Calculated properties

Formula & Space group & System & Functional & Remark & Surface energy γ [J/m²] \\
\hline
K2NaCdF6 & I4/m & (100) surface, 6.0 Å film & HSE06 & doubtful: it includes the strain energy of another functional's geometry & 0.32 \\
Zr2Co2Al (010) & Immm & 7.8 Å thick & HSE06 & doubtful: it includes the strain energy of another functional's geometry & 2.18 \\
ordered Mg0.4Zn0.6Se (100) & I-4m2 & 6.1 Å thick & PET-MAD-S 1.6 (machine-learned potential) & - & 0.52 \\
Fe3N2 & Pnma & (001) surface, 5.5 Å film & r2SCAN & - & 1.80 \\
In3Al2N2P3 (010) & Imm2 & 5.8 Å thick & r2SCAN & - & 1.09 \\
YTi2Co2 (100) & I4/mmm & 16.4 Å thick & BEEF-vdW & doubtful: it includes the strain energy of another functional's geometry & 1.89 \\
InBiSe2 (10-10) & R-3m & 6.1 Å thick & HSE06 & doubtful: it includes the strain energy of another functional's geometry & 0.18 \\
ScPd2Cu & I4/mmm & (100) surface, 8.0 Å film & HSEsol & doubtful: it includes the strain energy of another functional's geometry & 1.80 \\
YCo4Sn2Ge4 (100) & I-42m & 9.8 Å thick & PBEsol & - & 1.61 \\
Ta2Pd4Au3 (100) & C2/m & 8.4 Å thick & MS1 & doubtful: it includes the strain energy of another functional's geometry & 2.36 \\
LaRhP (110) & I41md & 4.3 Å thick & PBEsol & - & 1.23 \\
Rh3Al & I4/mmm & (100) surface, 3.8 Å film & BEEF-vdW & doubtful: it includes the strain energy of another functional's geometry & 2.26 \\
Ni2AuSn2Sb2 (10-11) & R-3m & 7.3 Å thick & r2SCAN & - & 0.55 \\
BaAu2InSn & I-4m2 & (100) surface, 6.9 Å film & r2SCAN & - & 0.71 \\
BaMg5Ga2 & Immm & (010) surface, 12.2 Å film & PBEsol & - & 0.75 \\
NbWB & Cmcm & (100) surface, 6.5 Å film & PBEsol & - & 4.16 \\
SrZn2 (10-10) & P63/mmc & 5.0 Å thick & PBEsol & - & 0.59 \\
YCuPb (10-10) & P63mc & 7.9 Å thick & HSE06 & doubtful: it includes the strain energy of another functional's geometry & 1.35 \\
CoNiCu (110) & P4mm & 6.9 Å thick & HISS & doubtful: it includes the strain energy of another functional's geometry & 1.09 \\
MgSc2B6 (10-10) & P6/mmm & 4.7 Å thick & PBEsol & - & 3.29 \\
Zr2Co2Sn (100) & Cmmm & 7.7 Å thick & r2SCAN & - & 1.87 \\
MgY2S3 (11-20) & P-3m1 & 7.6 Å thick & r2SCAN & doubtful: it includes the strain energy of another functional's geometry & 1.09 \\
PtNiF2 (11-20) & R-3m & 8.4 Å thick & HSE06 & doubtful: it includes the strain energy of another functional's geometry & 0.41 \\
SrRuIrGa2 (100) & I-4m2 & 8.5 Å thick & HSE06 & doubtful: it includes the strain energy of another functional's geometry & 1.52 \\